Simulation summary

Q: What does r²SCAN with HSE06 band edges give for a gallium-on-nitrogen antisite in Ca₃Ga₂N₄ (#15) (Wyckoff position 8f (0.12, 0.33, 0.02)) (remark: further charges may be stable)?
A: The unpaired-spin count for q = +4 is 0.00, the unpaired-spin count for q = +2 is 0.00, the unpaired-spin count for q = +1 is 1, the unpaired-spin count for q = 0 is 2, the unpaired-spin count for q = -1 is 1 and the unpaired-spin count for q = -2 is 0.00.